{"formula": "individual Ru adatom at the Mg(0001) B-step with triangular microfacets", "xc": "r2SCAN+rVV10", "remark": "this method missed its lab check on barriers; the search for paths was incomplete; the adatom is metastable, as it's lower once it enters or rearranges the surface; it may sink or react before it hops; a saddle lies slightly off the traced path; a lower route may have been missed; functionals disagree on its spin", "activation energy for hopping down over the step edge, starting at the upper edge [eV]": 0.821}
{"formula": "individual Sb adatom at the Hf(0001) B-step with triangular microfacets", "xc": "RPBE", "remark": "the same calculation in r2SCAN+rVV10 missed its lab check on barriers; the program warned about an electronic state", "activation energy for hopping down over the step edge, starting at the upper edge [eV]": 0.598, "Schwoebel barrier for hopping over the step edge (descent saddle less terrace saddle) [eV]": 0.548, "energy barrier for an adatom at the upper step edge to descend by exchange with a step-edge atom [eV]": 0.167}